HSE06 run on monoclinic gallium sesquioxide, V_O–Ca_Ga complex, O site with 3 Ga neighbours at a mean 1.91 Å and Ga site with 6 O neighbours at a mean 2.00 Å, magnetic moment 1 μ_B at q = +2 and 0 μ_B at q = +1, metastable configuration at q = +2 (remark: such energies were too low in their lab check) finished: vertical emission energy if radiative (electron capture at charge +2) = 2.66 eV
PBEsol on HSE06 geometries run on HfZrO4 (Pc), W on Hf's site next to a vacancy of Hf, polar orthorhombic phase, Hf and Zr in alternate (001) planes, charge -3, spin 1/2, about C1 symmetry, nucleus: W with 7 O at 1.82 to 2.32 Å, part of the defect and with the most spin finished: net spin on the atom (in its Voronoi cell) = 0.657 electrons
HSE06+D3(BJ)//r2SCAN+rVV10 run on Fe₁ on α-cristobalite SiO2(101) bearing 4.9 F per nm², prior to any reaction with the substrate (remark: the same calculation in r2SCAN+rVV10 missed its lab check) finished: binding energy against the free atom (positive if bound) = 0.22 eV
LAK ΔSCF on r2SCAN geometries run on W(110)/a-Al2O3/W(110) MIM structure with 6.2 added oxygen atoms per nm², O atom (bonded to 2 Al at 1.84 to 1.88 Å and 2 W at 2.14 to 2.23 Å; 2.8 Å from the defect's centre; 1.7 Å into the amorphous Al2O3 from the electrode's outer plane) at H on O's site (1.5 Å into the amorphous Al2O3 from the electrode's outer plane) in a stack (remark: atoms' shifts narrowly missed their lab check; one small model of the interface; the stack has a lower, rebuilt form; includes a wider rearrangement of the stack; atoms move off their sites) finished: core-level O 1s binding-energy shift (relative to the same atom without the defect) = 0.75 eV
r2SCAN run on Ti2CN (I4_1/amd, #141), vacancy-assisted Mn migration, ordered alloy, substitutional on the Ti site, paired with a Ti vacancy (remark: this method missed its lab check) finished: activation energy of diffusion at a fixed vacancy concentration = 3.90 eV
r2SCAN on r2SCAN+rVV10 geometries run on pristine (0001) facet of α-phase Al2O3, surface Al atom (bonded to 3 O and H; 0.3 Å above the adsorbate-free surface's top heavy atom) beside intact adsorbed BH3, coverage = 0.73/nm2 finished: Bader charge of Al (ground state) = 2.45 e, Bader charge of Al (with the core hole, counting its charge) = 2.86 e
harmonic transition-state theory on rev-vdW-DF2 run on the reaction Ni(CH3CH(CH3)NC(CH3)NC(CH3)CH3)(iPr-amd)* → Ni(iPr-amd)* + CH3CH(CH3)NC(CH3)NC(CH3)CH3* on Al-terminated NiAl(100), iPr-amd: N,N'-diisopropylacetamidinate (remark: this method missed its lab check on barriers; only an estimate, as no saddle converged) finished: log10 of the forward rate constant in s⁻¹ (200 °C) = 6.0, log10 of the forward rate constant in s⁻¹ (300 °C) = 7.2, log10 of the forward rate constant in s⁻¹ (400 °C) = 8.0, log10 of the backward rate constant in s⁻¹ (300 °C, per site at unit coverages) = -4.8
optB88-vdW//rev-vdW-DF2 run on reaction AlH3(N(CH3)3)* → AlH2(N(CH3)3)* + H* on Rh(111) precovered with 1.3 hfac per nm², 1.57 nm² cell, hfac: hexafluoroacetylacetonate (remark: the same calculation in rev-vdW-DF2 missed its lab check on clean surfaces' barriers) finished: energy of the transition state relative to the gas-phase reactant = -4.49 eV
PBEsol on HSE06 geometries run on 2H-aluminium nitride, S_N–S_N complex, charge -1, spin 1/2, about Cs symmetry, nucleus: Al with 4 N at 1.88 to 1.91 Å, 3.27 Å from the atom with the most spin finished: quadrupole coupling eQVzz/h of ²⁷Al = -2.40 MHz, net spin on the atom (in its Voronoi cell) = 0.011 electrons
TASK run on Si DB (N_3 back-bonds) with added S near the SiO2/Si3N4 interface, d_int = 6.8 Å (in a-Si3N4, from interface #1) (remark: one site in one model; one charge is only metastable; the glass itself may hold the carrier; a lower structure may be missing; the passivant also bonds to other atoms; its rebonding leaves an atom further out short of a bond; the same calculation in HSE06 missed its lab check) finished: transition level above valence band of amorphous Si3N4 (+2/+1) = -0.76 eV
PBEsol on HSE06 geometries run on monoclinic zirconium(IV) oxide (P2_1/c, #14), F_O–C_O complex, charge 0, spin 1/2, on the O site with 4 Zr at a mean 2.21 Å and the O site with 3 Zr at a mean 2.09 Å, about C1 symmetry, nucleus: Zr with 6 O at 2.07 to 2.33 Å and 1 C at 2.20 Å, 2.2 Å from the atom with the most spin (remark: this charge is never the stable one; the isotropic part is numerically unsure by about 3 MHz; the isotropic part lacks core polarization) finished: isotropic ⁹¹Zr hyperfine coupling a = -8.90 MHz
PBEsol on HSE06 geometries run on wurtzite zinc monoxide, V_O–Na_Zn complex, charge 0, spin 1/2, about Cs symmetry, nucleus: Zn with 3 O at 1.93 to 1.94 Å, with the most spin, mean of 2 alike (remark: this charge is never the stable one; the isotropic part lacks core polarization) finished: isotropic ⁶⁷Zn hyperfine coupling a = 97.9 MHz, axial ⁶⁷Zn hyperfine coupling b (A∥ = a + 2b) = 5.76 MHz